{"formula": "CaInGe", "sg": "P3m1", "xc": "PBEsol", "elastic Debye temperature [K]": 260.3}
{"formula": "Co3NiCu8 intermetallic", "sg": "P-3m1", "xc": "EAM (force field)", "elastic Debye temperature [K]": 375.8}